{"formula": "AsSeCl", "sg": "#12", "case": "2D sheet, 1-layer", "xc": "rVV10", "IP [eV]": 6.20}
{"formula": "LaBrI2", "sg": "#11", "case": "(0 0 1) facet, 22.5 Å thick", "xc": "HSE06", "IP [eV]": 7.11}
{"formula": "BaScCuTe3", "sg": "#11", "case": "(1 1 0) facet, 7.6 Å thick", "xc": "HISS+SOC", "IP [eV]": 4.64}
{"formula": "CdSe", "sg": "#136", "case": "(1 0 0) facet, 11.1 Å thick", "lab value": "CdSe (wurtzite, P63mc): ionisation energy 6.62 eV (photothreshold)", "xc": "PBEsol", "IP [eV]": 5.73}